Task: estimate the PET-OMat-S (machine-learned potential) result for monoclinic RbKMoCl4Br2 [C2, monoclinic] (remark: doubtful: the cell and its end members may not have kept one structure).
Answer: mixing enthalpy with respect to C2/m K2MoCl4Br2 and C2/m Rb2MoCl4Br2 1.723 meV/atom